| Crystal | Space group | Theory | Remark | Energy of mixing from Sc2SbS and Sc2BiS in the Pmmn structure [meV/atom] |
|---|---|---|---|---|
| monoclinic Sc4BiSbS2 | C2/c, #15 | r2SCAN+SOC | doubtful: it includes the strain energy of another functional's geometry | 1.575 |